{"formula": "hexagonal BiNaRb2", "sg": "P63/mmc, hexagonal", "xc": "DFT-PBEsol", "formation enthalpy [eV per atom]": -0.38}
{"formula": "monoclinic CCl3F3Ge", "sg": "C2/m, monoclinic", "xc": "r2SCAN+D3(BJ)", "average volume per atom [Å³ per atom]": 21.7}
{"formula": "tetragonal MoW3O12", "sg": "I4mm, tetragonal", "xc": "DFT-PBEsol", "remark": "doubtful: two programs disagree under PBEsol", "reflectivity at 589 nm [%]": 21.86, "real refractive index (589 nm)": 2.639, "extinction coefficient at 193 nm": 0.782}
{"formula": "tetragonal Nb2CuSb3", "sg": "P-4m2, tetragonal", "xc": "DFT-HSE06", "computed E_gap [eV]": 0.00}
{"formula": "tetragonal PdSc5Si4", "sg": "P4/mmm, tetragonal", "xc": "DFT-r2SCAN", "remark": "doubtful: the cell's symmetry or starting geometry may have kept it from a lower structure", "formation enthalpy [eV per atom]": -0.56}
{"formula": "rhombohedral Rh4Sb4SeS3", "sg": "R3, rhombohedral", "xc": "DFT-r2SCAN", "formation enthalpy [eV per atom]": -0.67}
{"formula": "tetragonal TiZr3Ba4O12", "sg": "P4/mmm, tetragonal", "xc": "DFT-PBEsol", "computed E_gap [eV]": 1.84}
{"formula": "Zn2MnPN4", "sg": "Amm2", "xc": "DFT (LDA)", "total magnetic moment per atom [μB per atom]": 0.00}
{"formula": "orthorhombic GaScGe", "sg": "Cmcm, orthorhombic", "xc": "PET-OMat-S (machine-learned potential)", "G_VRH [GPa]": 35.72, "Hill Young's modulus EH [GPa]": 92.49, "ν_VRH": 0.295, "longitudinal sound velocity vl (polycrystalline) [km s⁻¹]": 4.690, "aggregate shear-wave velocity VS [km s⁻¹]": 2.531, "elastic-constant Debye temperature TD [K]": 317.5}
{"formula": "CdSiF6", "sg": "R-3", "xc": "HSE06+BSE", "Eb (lowest direct exciton) [eV]": 1.847, "optical gap (lowest bright exciton) [eV]": 6.354, "BSE refractive index at 589 nm": 1.467}
{"formula": "rhombohedral Al2MgO4", "sg": "R3m, rhombohedral", "case": "-2.4% uniaxial strain along [11-20]", "xc": "DFT-PBEsol", "strain energy per atom [meV per atom]": 4.797, "longitudinal stress in uniaxial tension (+) or compression (−) [GPa]": -6.814}
{"formula": "ScGaAl2O6", "sg": "P-3m1", "xc": "DFT-PBEsol", "elastic-constant Debye temperature TD [K]": 746.6}
{"formula": "tetragonal NiCoFe2", "sg": "P4/mmm, tetragonal", "case": "on the lattice of Fe2NiPt", "xc": "PBEsol+DMFT", "largest screened d-shell local moment in the paramagnetic phase [Bohr magnetons]": 2.298, "instantaneous d-shell moment (maximum over sites) [Bohr magnetons]": 2.634}
{"formula": "Sc2In2P3F3", "sg": "C2", "case": "+3% uniaxial strain along [010]", "xc": "DFT-HSE06", "cell length a [Å]": 11.53, "cell parameter along the b axis [Å]": 6.098, "unit-cell parameter c [Å]": 6.766, "crystal density [g/cc]": 3.782, "average nearest-neighbor distance [Å]": 2.266, "shortest P–neighbor distance in the first coordination shell [Å]": 2.450}
{"formula": "chalcopyrite AlCuSe2", "sg": "I-42d, tetragonal", "case": "-1.5% biaxial strain in the (100) plane", "xc": "DFT-r2SCAN", "electron band mass [mₑ]": 0.15}
{"formula": "Sn2As2Se5", "sg": "P-3m1", "case": "+3% shear strain between [1-100] and [0001]", "xc": "HSE03", "computed E_gap [eV]": 0.28}